Computed values

We ran DFT (r2SCAN) on Sn4Pd15Te [#123] and found that its nearest-neighbour Pd–Pd distance is 2.81 angstrom, its dNN(Pd–Sn) is 2.81 angstrom and its dNN(Pd–Te) is 2.84 angstrom.
We ran DFT (r2SCAN) on ZnBa2SbO6 [#225] and found that its dNN(Sb–O) is 1.99 angstrom, its dNN(Zn–O) is 2.11 angstrom and its dNN(Ba–O) is 2.90 angstrom.
We ran r2SCAN+rVV10 on Eu2Ge2Se5 [#14] and found that its dNN(Ge–Se) is 2.33 angstrom and its dNN(Eu–Se) is 3.01 angstrom.
When Zn4Ag3Pt2 [#12] is calculated with DFT (r2SCAN), the dNN(Pt–Zn) is 2.67 angstrom and the dNN(Ag–Zn) is 2.68 angstrom.